Calculated properties

reaction [Sn(H₂O)₅]²⁺ + C₆H₅O₇³⁻ ⇌ [Sn(C₆H₅O₇)(H₂O)]⁻ + 4 H₂O in aqueous solution, ligand, in any protonation state: citrate
functional: r²SCAN-D4/SMD//B3LYP-D4 with no outer waters
remark: the same calculation in ωB97M-V/SMD missed its lab check; the method's mean absolute error on like measurements is 8.8 log units
log10 of the binding constant at 25 °C: 29.7

reaction [Ga(H₂O)₆]³⁺ + CH₄N₂O ⇌ [Ga(CH₄N₂O)(H₂O)₅]³⁺ + H₂O in aqueous solution, ligand, in any protonation state: urea
functional: ωB97M-V/SMD//B3LYP-D4 with 12 explicit outer waters plus a DLPNO-CCSD(T) correction found without them
remark: the same calculation in ωB97M-V/SMD missed its lab check; the method's mean absolute error on like measurements is 2.3 log units
log10 of the binding constant at 25 °C: -0.8